Computed values

1. clean NiSi(010) (Pnma setting, b the shortest axis), surface Ni atom (bonded to 5 Si, and to Cl and Ti of the adsorbate; 0.3 Å above the adsorbate-free surface's top heavy atom) beside reacted TiCl4 (split into Cl3Ti (on Ni and Si) and Cl (on Si)), surface concentration Γ = 0.89 nm⁻²: r2SCAN+rVV10 (remark: the thin slab distorts; the surface is metastable, as it has a lower form; other products may be lower) min. Ni-Si bond distance 2.26 Å, maximum bond distance r_max(Ni–Si) 2.59 Å, Ni(surface)-Cl(adsorbate) bond distance 2.30 Å, Ni(surface)-Ti(adsorbate) bond distance 2.70 Å